Calculated properties

tetragonal palladium oxide, neutral F interstitial defect (F_i), periodic cell with 32 atoms by r²SCAN -> calculated gap between filled and empty levels 0.000 eV
chalcopyrite silver aluminum sulfide, Rh at the Ag position (Rh_Ag), 1 of 10 replaced by HSE -> calculated gap between filled and empty levels 1.852 eV, net spin moment of the cell 2 μB, largest spin moment on one atom 1.507 μB
Mg2Hg5Te7 (Cm), Al at the Hg position (Al_Hg) (site 1 of 5), 1 of 15 replaced by r²SCAN -> calculated gap between filled and empty levels 0.000 eV
ordered In0.125Ga0.875Sb (Pmm2), Ge at the Ga position (Ge_Ga) (site 1 of 5), 1 of 14 replaced by HSE -> calculated gap between filled and empty levels 0.000 eV
In6N5As (Cm), neutral As on the N site (As_N) (site 2 of 3), periodic cell with 36 atoms by GGA-PBEsol -> calculated gap between filled and empty levels 0.000 eV
platinum diselenide (R-3m), W at the Pt position (W_Pt), 1 of 8 replaced by HSE (remark: doubtful: a missing or small moment may come from starting with too little spin, or none) -> calculated gap between filled and empty levels 0.000 eV
PbVO3Cl (Pnma), neutral Pb interstitial, 48-atom cell by HSE -> calculated gap between filled and empty levels 2.361 eV, net spin moment of the cell 2 μB, largest spin moment on one atom 0.774 μB
Pb3SnSe2Te2 (P4mm), Li substituting for Sn, 1 in 4 by HSE -> calculated gap between filled and empty levels 0.000 eV
tantalum pentoxide (Pmmn), Pt at the Ta position (Pt_Ta), 25% Pt substitution by LDA -> calculated gap between filled and empty levels 0.000 eV
GeSi11 (Fmm2), neutral vacancy on the Si sublattice (V_Si) (site 8 of 8), periodic cell with 36 atoms by LDA -> calculated gap between filled and empty levels 0.000 eV
Ga2B5N6As (Cm), neutral vacancy on the N sublattice (V_N) (site 5 of 6), periodic cell with 42 atoms by r²SCAN -> calculated gap between filled and empty levels 0.000 eV
potassium niobate (Pm), Rh at the Nb position (Rh_Nb), 1 of 6 replaced by sX-LDA -> calculated gap between filled and empty levels 1.542 eV, net spin moment of the cell 2 μB, largest spin moment on one atom 0.939 μB
Zr2TiPd2Ni2As4 (P1), C at the As position (C_As) (7-fold site), 1 of 12 replaced by GGA-PBEsol -> calculated gap between filled and empty levels 0.000 eV
SnSi4 (I-4m2) by LDA -> calculated gap between filled and empty levels 0.130 eV
In2Ga3AsSb4 (Imm2) by GGA-PBEsol -> calculated gap between filled and empty levels 0.000 eV
beta2-Na2UF6 by HSE -> calculated gap between filled and empty levels 3.492 eV, largest spin moment on one atom 1.965 μB